Computed values

gas-phase addition reaction of WO$_{2}$Cl$_{2}$ with NH$_{3}$ giving W(NH$_{2}$O)(OH)Cl$_{2}$
functional: PW6B95-D3(BJ) on a saddle from the learned potential OrbMol-v2
remark: not checked against measurements; DFT didn't confirm this saddle; strong spin-orbit coupling is left out
electronic energy of the transition state for step 1 of 2 on the singlet pathway relative to the separated reactants: 384.8 kJ mol⁻¹

SiH$_{3}$(NiPr$_{2}$) on amorphous Al$_{2}$O$_{3}$ (7.2 F per nm²), undissociated, 0.90 molecules/nm²
functional: r2SCAN+rVV10
remark: one small patch, and a learned potential made the glass; the surface is metastable, as it has a lower form; a bond of the surface opens
distortion energy of the surface on adsorption: 1.22 eV
E$_{def}$(adsorbate): 0.62 eV
adsorbate-surface interaction energy E$_{int}$ at the adsorbed geometry: -3.11 eV
nonlocal vdW term of the adsorption energy: -0.53 eV

a-In–Ga–Zn–O with cation ratio In:Ga:Zn = 1:1:2, H atom (of a hydroxyl; nearest O at 0.981 and 1.94 Å; its O has Zn at 1.95 Å (which has 4 O), Ga at 2.04 Å (5 O), In at 2.62 Å (4 O)) at interstitial H (charge -1; as a hydroxyl; nearest metals Zn at 2.4 Å, Ga at 2.6 Å, Ga at 2.7 Å, Zn at 3.0 Å and Ga at 3.0 Å)
functional: HSE06 on r2SCAN geometries
remark: such values missed their lab check, which had only other elements; a learned potential made the glass; metals trap two of the electrons, and in HSE06 such forms are almost never as stable as charge +1
electric quadrupole coupling constant C_Q of the ²H nucleus: 0.248 MHz
quadrupolar asymmetry: 0.05

clean bixbyite In$_{2}$O$_{3}$(111) surface
functional: PBEsol ΔSCF on r2SCAN+rVV10 geometries
remark: its calibration, in a metal, may not carry over
E$_{B}$(In 3d5/2) (interior site ~4 Å deep, E$_{vac}$ = 0, calibrated to one experimental line): 449.30 eV

amorphous In-Ga oxide (In:Ga = 1:5), H atom (neighbours Ga at 1.69 Å (which has 4 O), Ga at 1.82 Å (4 O); nearest O at 2.65 and 2.68 Å) at an O vacancy holding one H (charge 0; as H on metal; the missing O was bonded to 3 Ga; nearest metals Ga at 1.9 Å, Ga at 1.9 Å, Ga at 2.0 Å, Ga at 3.1 Å and Ga at 3.6 Å)
functional: HSE06 on r2SCAN geometries
remark: not checked against measurements; a learned potential made the glass; this form is never the stable one in HSE06
Fermi contact term of the ¹H hyperfine interaction: 76 MHz
¹H hyperfine coupling tensor principal component (smallest in magnitude): 68.3 MHz
second-strongest principal hyperfine coupling to the hydrogen-1 nucleus: 71.0 MHz
principal value of A(¹H) with the largest magnitude: 88.8 MHz

non-crystalline SiO$_{2}$ with 4.1 surface OH groups per square nanometer, reaction O-[C3H9Si]* + WF6 → O-WF5* + [C3H9Si]F at a full inhibitor layer of (dimethylamino)trimethylsilane (bound by SiMe3(NMe2) + H* → SiC3H9* + C2H7N; 2.8 per nm²), 1.45 nm² supercell, gas pressure 10 Pa
functional: transition-state theory on HSE06-D3(BJ)//r2SCAN+rVV10
remark: not checked against measurements; one patch of a glass that a learned potential made; the slab has a lower form; with estimated vibrations
Arrhenius activation energy of the reaction from the adsorbed state at 400 °C: 1.73 eV
log10 of the forward rate constant from the adsorbed state (s⁻¹) at 400 °C: -2.3
common logarithm of the rate coefficient for the reverse process (per second) at 400 °C: 0.0
base-10 logarithm of the reactive sticking coefficient, 400 °C: -16.0

unsupported (111) nanosheet of 5 cation layers taken from the cubic P-43m polymorph of ZrO$_{2}$, at -3% biaxial strain, bare, held to its symmetry
functional: r2SCAN+rVV10
remark: not checked against measurements; keeps its phase only while its symmetry is held
γ$_{surf}$ (mean of both faces, relative to the equally strained crystal): 1.14 J m-2
total energy referenced to the zero-strain bulk monoclinic phase (space group P21/c): 441.8 meV per cation
ΔE above the lowest-energy configuration found for the same film: 5 meV per cation
vacuum level offset ΔE$_{vac}$ (positive polar face minus negative polar face): -0.49 eV

aluminium nitride, defect pair of N-site O and N-site O, charge -2, atom: O with 3 Al at 1.74 to 1.87 Å, part of the defect
functional: HSE06 ΔSCF on r2SCAN geometries
remark: such values missed their lab check
ΔE$_{B}$(O 1s) relative to O_N (q = +1): -3.30 eV

regular indium-oxygen bond near the interface of amorphous HfO$_{2}$ on amorphous In$_{2}$O$_{3}$, 0.5 Å into the amorphous In2O3 from interface 1, total charge 0, reaction: among the atoms of In-O + H2, a step that breaks In-O, In-O, In-O, In-O, In-O, In-O and H-H and forms In-O, In-O, In-O, In-H, In-H, In-O, In-O, In-O and O-H
functional: r²SCAN
remark: one path at one site in one model; not checked against measurements
initial-state energy, E$_{IS}$, with the lone neutral site and H$_{2}$ in the gas phase as the energy zero: 1.11 eV
energy change from the isolated neutral site and gaseous H$_{2}$ to the final state: 0.43 eV

gaseous MoCl(NCMe)2, name: bis(acetonitrile)chloromolybdenum
functional: r2SCAN-D4//ωB97X-D3(BJ)
remark: not checked against measurements
vertical IE: 6.38 eV
AIE: 5.11 eV
adiabatic electron affinity EA_ad (anion undergoes rearrangement): 2.51 eV
vertical detachment energy of the isomerized anion: 2.11 eV

gas-phase ion-pair dissociation e⁻ + AsH$_{2}$Br → AsH$_{2}$⁺ + Br⁻ + e⁻
functional: B2GP-PLYP-D3(BJ)//ωB97X-D3(BJ)
remark: not checked against measurements
reaction threshold energy from thermochemistry at 0 K: 8.67 eV

gas-phase dissociative ionization e⁻ + AlMe3(C2H4) → AlMe3⁺ + C2H4 + 2 e⁻
functional: r2SCAN-D4//ωB97X-D3(BJ)
remark: not checked against measurements
reaction threshold energy from thermochemistry at 0 K: 8.99 eV

gaseous MnI(CO)4, name: tetracarbonyliodomanganese
functional: ωB97M-V//ωB97X-D3(BJ)
remark: a ground state's spin is unsure
energy change on structural relaxation of the cation after vertical ionization: -1.12 eV

gas-phase bond fission of Si(CF$_{3}$)Cl$_{3}$ yielding Si(CF$_{3}$)Cl$_{2}$ + Cl
functional: B2GP-PLYP-D3(BJ)//ωB97X-D3(BJ)
remark: not checked against measurements
ΔE$_{diss}$(0 K): 4.67 eV

ML MoS$_{2}$ atop polar ML CuBiP$_{2}$S$_{6}$, (2×2)/(1×1) heterostructure, polar layer lattice-matched by strain, upon switching its polarization from away from to toward MoS$_{2}$
functional: rev-vdW-DF2
remark: not checked against measurements
total-energy change per area, ΔE$_{tot}$/A: -1.10 meV/Å²
change in the vacuum-to-vacuum electrostatic potential difference, Δ(φ$_{above}$ − φ$_{below}$): 0.535 V
change in conduction band alignment (CBM of MoS$_{2}$ referenced to the polar layer's CBM): -0.364 eV
average ESP shift at MoS$_{2}$ sites relative to polar-layer sites: 0.271 V

the reaction Ir(MeCp)* + H* → Ir* + MeCpH* on Ir(111), MeCpH: 1-methylcyclopentadiene
functional: harmonic transition-state theory on rev-vdW-DF2
remark: this method missed its lab check on barriers; the saddle is only one stage's, and another may be higher; a much lower path may exist; DFT didn't follow the whole path
log10 k$_{fwd}$ (s⁻¹ per site, unit coverages) at 200 °C: -8.5
log10 k$_{fwd}$ (s⁻¹ per site, unit coverages) at 300 °C: -5.1
log10 k$_{fwd}$ (s⁻¹ per site, unit coverages) at 400 °C: -2.7
log10 k$_{b}$ (s⁻¹ per site, unit coverages) at 300 °C: 6.7

a bilayer of H-MoSTe (S-Mo-Te from the bottom) on MoSe2 with its upper layer shifted 5/12 of the cell's long diagonal from AbA AcA stacking, sites lettered from the bottom, anions in capitals, strained to a common lattice, AbA BaB is at 1/3
functional: r2SCAN+rVV10
remark: not checked against measurements
relative energy with respect to AbA BaB stacking: 8.97 meV per unit cell
interlayer gap Δz between the interfacial atomic planes: 3.211 Å
Δφ (electrostatic potential in vacuum, above minus below): 1447.8 mV

Hf(BH$_{4}$)$_{4}$ crystal, hypothetical molecular crystal built by substitution in the Zr analogue's structure, P-43m, 1 f.u. in the primitive cell
functional: rev-vdW-DF2
remark: this method missed its lab check on differences between like compounds; the crystal has an imaginary mode
ZPE correction to the sublimation energy: -1.0 kJ mol⁻¹

nickel monoaluminide [Pm-3m, cubic], free-standing [111] nanowire (d = 1.49 nm), 74 atoms/cell, cell formula Al$_{37}$Ni$_{37}$
functional: PBEsol on rescaled r2SCAN geometries
remark: this method missed its lab check on elements' work functions
work function: 4.75 eV

GeH(OH)$_{2}$-SiH$_{3}$ + HO$_{2}$⁻ reaction in aqueous solution (Ge–Si bond oxidation, SiGe cluster model), 3 extra explicit H2O, [etchant] = 1 M, multistep oxidation pathway
functional: PBE0-D3(BJ)/SMD//B3LYP-D4
remark: this method missed its lab check; the change with temperature is unreliable; ωB97M-V's barriers for Ge and SiGe are far above those from measured etch rates
per-bond log10 TST rate (rate in s⁻¹) for 1 M etchant at T = 80 °C: 7.6

lead-doped ZrO$_{2}$ in the polar Pca2_1 phase, Pb on 3.12% of cation sites with compensating V_O on 1.56% of O sites, σ = 0, Zr$_{31}$PbO$_{63}$ SQS (one configuration), homogeneous P reversal through P4_2/nmc
functional: r2SCAN+rVV10
remark: this method missed its lab check; real films switch at far lower fields
ideal coercive field from the steepest point of the switching energy profile, forward: 9.4 MV/cm
intrinsic coercive field from the maximum slope of the switching path, backward: 3.1 MV/cm

hcp Ru(0001) / L10 TiAl(101) junction, stack given from the bottom up, 4/2 in-plane cell matching, maximum strain 2.7%, parallel close-packed rows
functional: r²SCAN
remark: an idealized interface
interlayer separation at the Ru/TiAl interface, Ru underneath: 2.10 Å
nearest-neighbour Ru–Al distance from the lower Ru to the upper TiAl: 2.61 Å
nearest-neighbour Ru–Ti distance from the lower Ru to the upper TiAl: 2.62 Å

isolated neutral Mn–Ga atom pair, lowest state found, E(AB) − E(A) − E(B)
functional: scalar-relativistic ωB97M-V
remark: not checked against measurements
pair potential V(r) at r = 2 Å: 1.296 eV
pair potential V(r) at r = 2.2 Å: 0.231 eV

gas-phase reaction Ta(NEt)(OiPr)3 → Ta(NEt)H(OiPr)2 + Me2CO
functional: transition-state theory on ωB97M(2)//PBE0-D3(BJ)
remark: not checked against measurements; the saddle lies below the separated products
log10 k∞ (s⁻¹) at 200 °C: -7.2
log10 k∞ (s⁻¹) at 300 °C: -3.6
log10 k∞ (s⁻¹) at 400 °C: -1.0